Q: What does PBEsol on rescaled r²SCAN geometries give for vacancy-trapped iodine in cubic tungsten [Pm-3n] (the lowest of the inequivalent W sites) (remark: not checked against measurements; the small cell strains the interstitial, raising its energy)?
A: The log10 of the vacancy concentration per host atom required to trap 50% of the I at 100 °C is -144.1, the log10 of the vacancy concentration per host atom required to trap 50% of the I at 400 °C is -79.7 and the log10 of the vacancy concentration per host atom required to trap 50% of the I at 800 °C is -49.9.

Q: What does RPBE on rescaled r²SCAN geometries give for I trapped at a vacancy of Si in NiSi [Pnma] (remark: not checked against measurements; the lowest interstitial has a host atom off its site, which may take a high barrier to reach; the small cell strains the interstitial, raising its energy)?
A: The log10 of the vacancy concentration per host atom required to trap 50% of the I at 100 °C is -53.2, the log10 of the vacancy concentration per host atom required to trap 50% of the I at 400 °C is -29.4 and the log10 of the vacancy concentration per host atom required to trap 50% of the I at 800 °C is -18.4.

Task: estimate the PBEsol on rescaled r²SCAN geometries result for I bound to the Ir vacancy in tetragonal iridium oxide [P42/mnm] (remark: not checked against measurements; the small cell strains the interstitial, raising its energy).
Answer: log10 of the vacancy concentration per host atom required to trap 50% of the I at 100 °C -108.8, log10 of the vacancy concentration per host atom required to trap 50% of the I at 400 °C -60.3 and log10 of the vacancy concentration per host atom required to trap 50% of the I at 800 °C -37.9